Simulation summary

* electron-attachment-induced dissociation of gaseous SiI into I⁻ and a neutral silicon atom: ωB97M-V//ωB97X-D3(BJ) (remark: not checked against measurements) Eth (thermochemical, 0 K) 0.06 eV
* H/Si(100)-(2×1) (1 ML, one H per dimer atom), C atom (in C5H13AlO; bonded to H, O and 2 C) of reacted AlMe2(OiPr) (inserted into a surface Si-Si bond), coverage 0.85 per nm²: HSE06 ΔSCF on r2SCAN+rVV10 geometries (remark: not checked against measurements; other products may be lower; less sure, as electrons probably drifted into a level that the hole pulls down) C 1s core-level shift with respect to C bound to H, O and 2 C in gas-phase dimethylaluminum isopropoxide -0.04 eV
* the reaction Al(CH3CH(CH2)CH3)3(g) + Ti(C6H6)2(g) → TiAl(s) + 21/8 CH3C(CH2)CH3(g) + 9/2 CH3CCH(g): CCSD(T) with measured sublimation enthalpies and rev-vdW-DF2's formation energy of the solid enthalpy of reaction at 298 K 8.26 eV
* Ir(CH₂CHCHCH₂) on Ir(211): rev-vdW-DF2 q_ads (Bader) -0.09 e, work-function difference between the surface with and without the adsorbate, one adsorbate per 1.09 nm² -0.80 eV, highest-frequency harmonic mode of the adsorbate 3083 cm-1